Computed values

r²SCAN run on P2Sr (P21/c), at 300 K finished: phonon frequency at which cumulative κ_lat reaches 50% of the total = 39 1/cm, phonon frequency at which cumulative κ_lat reaches 90% of the total = 103 1/cm
r2SCAN+rVV10 run on beta-CsBiS2 (P21/c), at 300 K finished: phonon frequency at which cumulative κ_lat reaches 50% of the total = 22 1/cm, phonon frequency at which cumulative κ_lat reaches 90% of the total = 164 1/cm
r2SCAN+U run on NiO4Ta (I41md), at 600 K finished: phonon frequency at which cumulative κ_lat reaches 50% of the total = 66 1/cm, phonon frequency at which cumulative κ_lat reaches 90% of the total = 263 1/cm
r²SCAN run on ordered Ga0.75Al0.25P (I-42m), at 600 K finished: phonon frequency at which cumulative κ_lat reaches 50% of the total = 55 1/cm, phonon frequency at which cumulative κ_lat reaches 90% of the total = 109 1/cm
r2SCAN+rVV10 run on AlInSe4Zn (I-4), at 300 K finished: phonon frequency at which cumulative κ_lat reaches 50% of the total = 37 1/cm, phonon frequency at which cumulative κ_lat reaches 90% of the total = 65 1/cm
r²SCAN run on A15 GeMo3, at 600 K finished: phonon frequency at which cumulative κ_lat reaches 50% of the total = 131 1/cm, phonon frequency at which cumulative κ_lat reaches 90% of the total = 224 1/cm
r2SCAN+rVV10 run on AlBiSe (P21/m), at 300 K finished: phonon frequency at which cumulative κ_lat reaches 50% of the total = 30 1/cm, phonon frequency at which cumulative κ_lat reaches 90% of the total = 145 1/cm
r²SCAN run on CuMg2InS4 (I-42m), at 600 K finished: phonon frequency at which cumulative κ_lat reaches 50% of the total = 41 1/cm, phonon frequency at which cumulative κ_lat reaches 90% of the total = 120 1/cm
r²SCAN run on Mg3O6Te (R3), at 300 K finished: phonon frequency at which cumulative κ_lat reaches 50% of the total = 87 1/cm, phonon frequency at which cumulative κ_lat reaches 90% of the total = 179 1/cm
r2SCAN+U run on Mg7NiO16Si4 (P-1), at 600 K finished: phonon frequency at which cumulative κ_lat reaches 50% of the total = 103 1/cm, phonon frequency at which cumulative κ_lat reaches 90% of the total = 271 1/cm
r²SCAN run on CrMg2N4Sr (Pmn21), at 600 K finished: phonon frequency at which cumulative κ_lat reaches 50% of the total = 59 1/cm, phonon frequency at which cumulative κ_lat reaches 90% of the total = 241 1/cm
r²SCAN run on Ca7Cl2H12 (P-6), at 600 K finished: phonon frequency at which cumulative κ_lat reaches 50% of the total = 91 1/cm, phonon frequency at which cumulative κ_lat reaches 90% of the total = 165 1/cm